{"formula": "P at a Cu site of the metastable coincidence interface joining the Al-terminated (001) face of θ-CuAl₂ to the Ta-terminated (0001) face of WC-type TaN", "case": "preferred site, area per solute 1.08 nm², surface cell ratio 3:15, relative rotation 15°, residual TaN strain 0.1% / -3.7%", "xc": "r2SCAN meta-GGA", "remark": "an idealized interface, with no sites tried inside the TaN; the clean interface may be only metastable", "distance from the P solute to the nearest Cu atom [angstrom]": 2.26, "distance from the P solute to the nearest Ta atom [angstrom]": 2.55, "distance from the P solute to the nearest Al atom [angstrom]": 2.67, "Voronoi volume of the P solute [Å^3]": 15.3}